First-principles data

Calculations on the gas-phase dissociation SiCl3(OSiH3) → SiCl3 + SiH3O with B2GP-PLYP-D3(BJ)//ωB97X-D3(BJ) (remark: not checked against measurements) yield a bond dissociation energy at 0 K of 5.82 eV. Calculations on the gas-phase dissociation GaMe2(NEtMe) → GaMe2 + NEtMe with B2GP-PLYP-D3(BJ)//ωB97X-D3(BJ) (remark: not checked against measurements) yield a bond dissociation energy at 0 K of 3.46 eV. With r2SCAN-D4//ωB97X-D3(BJ), we obtain for the gas-phase dissociation BH2(NHMe) → BH(NHMe) + H (remark: not checked against measurements) a bond dissociation energy at 0 K of 4.29 eV. With PBE0-D3(BJ)//ωB97X-D3(BJ), we obtain for the gas-phase dissociation Zr(OMe)4(OH2) → Zr(OMe)3(OH2) + OCH3 (remark: not checked against measurements) a bond dissociation energy at 0 K of 4.64 eV. With B2GP-PLYP-D3(BJ)//ωB97X-D3(BJ), we obtain for the dissociation of gaseous Ni(CO)4 into Ni(CO)3 and CO (remark: not checked against measurements) a bond dissociation energy at 0 K of 1.66 eV. Calculations on the gas-phase dissociation Si(OH)3(OEt) → Si(OH)3 + OEt with B2GP-PLYP-D3(BJ)//ωB97X-D3(BJ) (remark: not checked against measurements; a structure keeps a stray imaginary mode) yield a bond dissociation energy at 0 K of 5.29 eV. Calculations on the Ge(NH2)3 + F channel of gas-phase GeF(NH2)3 dissociation with PBE0-D3(BJ)//ωB97X-D3(BJ) (remark: not checked against measurements) yield a bond dissociation energy at 0 K of 5.43 eV. Calculations on the SbF2 + Br channel of gas-phase SbF2Br dissociation with PBE0-D3(BJ)//ωB97X-D3(BJ) (remark: not checked against measurements) yield a bond dissociation energy at 0 K of 3.05 eV. With CCSD(T)//ωB97X-D3(BJ), we obtain for the gas-phase dissociation SiMe3 → SiMe2 + CH3 (remark: not checked against measurements) a bond dissociation energy at 0 K of 2.65 eV. With ωB97M-V//ωB97X-D3(BJ), we obtain for the gas-phase dissociation CH3CHFCH3 → iPr + F (parent molecule: 2-fluoropropane) (remark: not checked against measurements) a bond dissociation energy at 0 K of 4.91 eV. With PBE0-D3(BJ)//ωB97X-D3(BJ), we obtain for the HfOBr + Br channel of gas-phase HfOBr2 dissociation (remark: not checked against measurements) a bond dissociation energy at 0 K of 4.27 eV. Calculations on the gas-phase dissociation Mo(O)Et → MoO + C2H5 with r2SCAN-D4//ωB97X-D3(BJ) (remark: not checked against measurements) yield a bond dissociation energy at 0 K of 2.56 eV. Calculations on the gas-phase dissociation ZrCp2Cl → ZrCpCl + Cp with B2GP-PLYP-D3(BJ)//ωB97X-D3(BJ) (remark: not checked against measurements) yield a bond dissociation energy at 0 K of 4.69 eV. With r2SCAN-D4//ωB97X-D3(BJ), we obtain for the CrO + Br channel of gas-phase CrOBr dissociation (remark: not checked against measurements) a bond dissociation energy at 0 K of 3.80 eV. Calculations on the gas-phase dissociation i-C4H10 → iBu + H (parent molecule: isobutane) with CCSD(T)//ωB97X-D3(BJ) (remark: not checked against measurements) yield a bond dissociation energy at 0 K of 4.32 eV. Calculations on the gas-phase dissociation Ru(PhEt)(cod) → Ru(cod) + PhEt (PhEt: ethylbenzene, cod: 1,5-cyclooctadiene) with r2SCAN-D4//ωB97X-D3(BJ) (remark: not checked against measurements) yield a bond dissociation energy at 0 K of 2.54 eV.